Simulation summary

| Crystal | Case | Theory | Remark | Elastic constant C44 [GPa] | Elastic constant C55 [GPa] | Elastic constant C66 [GPa] |
|---|---|---|---|---|---|---|
| Ce-doped polar orthorhombic ZrO<sub>2</sub> (Pca2₁) with Ce on 12.5% of cation sites | (001) film at +2% biaxial strain, one quasi-random Zr28Ce4O64 cell, single domain, axis 1 the long one and 3 along the polarization as counted from fluorite | r²SCAN+rVV10 | not checked against measurements | 76 | 60 | 88 |
| polar orthorhombic (Pca21) ZrO2 with Sn on 3.12% of the cation sites and uncompensated vacancies on 1.56% of the O sites | stress-free, one quasi-random Zr31SnO63 cell, single domain, axis 1 the long one and 3 along the polarization as counted from fluorite | r²SCAN | not checked against measurements | 81 | 77 | 110 |
| polar orthorhombic (Pca21) HfO2 with La on 6.25% of the cation sites and compensating vacancies on 1.56% of the O sites | (111) film at -1% biaxial strain, one quasi-random Hf30La2O63 cell, single domain, axis 1 the long one and 3 along the polarization as counted from fluorite | r²SCAN+rVV10 | not checked against measurements | 95 | 89 | 124 |
| cerium-doped Pca2_1 HfO<sub>2</sub> (12.5% of cation sites) with the dopants filling neighbouring cation planes perpendicular to the polar c axis successively | stress-free, Hf28Ce4O64 cell, single domain, axis 1 the long one and 3 along the polarization as counted from fluorite | HSE06 | not checked against measurements | 93 | 78 | 120 |
| polar orthorhombic (Pca21) Hf0.5Zr0.5O2 with Yb on 18.8% of the cation sites and compensating vacancies on 4.69% of the O sites | stress-free, one quasi-random Hf13Zr13Yb6O61 cell, single domain, axis 1 the long one and 3 along the polarization as counted from fluorite | GGA-PBEsol | not checked against measurements; the polar phase is strongly distorted | 66 | 59 | 83 |
| In-doped polar orthorhombic HfO<sub>2</sub> (Pca2₁) with In on 6.25% of cation sites and charge-compensating vacancies on 1.56% of O sites | (001) film at +2% biaxial strain, one quasi-random Hf30In2O63 cell, single domain, axis 1 the long one and 3 along the polarization as counted from fluorite | r²SCAN+rVV10 | not checked against measurements | 86 | 71 | 104 |
| Y-doped polar orthorhombic Hf<sub>0.5</sub>Zr<sub>0.5</sub>O<sub>2</sub> (Pca2₁) with Y on 12.5% of cation sites and charge-compensating vacancies on 3.12% of O sites | (001) film at -2% biaxial strain, one quasi-random Hf14Zr14Y4O62 cell, single domain, axis 1 the long one and 3 along the polarization as counted from fluorite | GGA-PBEsol | not checked against measurements | 69 | 68 | 102 |
| Zn-doped polar orthorhombic Hf<sub>0.5</sub>Zr<sub>0.5</sub>O<sub>2</sub> (Pca2₁) with Zn on 9.38% of cation sites and charge-compensating vacancies on 4.69% of O sites | stress-free, one quasi-random Zr15Hf14Zn3O61 cell, single domain, axis 1 the long one and 3 along the polarization as counted from fluorite | GGA-PBEsol | not checked against measurements; linear only in small strains | 65 | 63 | 83 |
| Gd-doped polar orthorhombic ZrO<sub>2</sub> (Pca2₁) with Gd on 12.5% of cation sites and charge-compensating vacancies on 3.12% of O sites | stress-free, one quasi-random Zr28Gd4O62 cell, single domain, axis 1 the long one and 3 along the polarization as counted from fluorite | LDA | not checked against measurements; a more distorted form of the stress-free polar phase is lower | 64 | 65 | 97 |
| Be-doped polar orthorhombic ZrO<sub>2</sub> (Pca2₁) with Be on 3.12% of cation sites and charge-compensating vacancies on 1.56% of O sites | (001) film at -2% biaxial strain, one quasi-random Zr31BeO63 cell, single domain, axis 1 the long one and 3 along the polarization as counted from fluorite | r²SCAN+rVV10 | not checked against measurements | 81 | 79 | 130 |
| polar orthorhombic (Pca21) Hf0.5Zr0.5O2 with Ga on 6.25% of the cation sites and compensating vacancies on 1.56% of the O sites | (001) film at 0% biaxial strain, one quasi-random Hf15Zr15Ga2O63 cell, single domain, axis 1 the long one and 3 along the polarization as counted from fluorite | r²SCAN | not checked against measurements | 75 | 63 | 102 |
| polar orthorhombic (Pca21) Hf0.5Zr0.5O2 with Te on 3.12% of the cation sites | stress-free, one quasi-random Zr16Hf15TeO64 cell, single domain, axis 1 the long one and 3 along the polarization as counted from fluorite | HSE06 | not checked against measurements | 94 | 87 | 124 |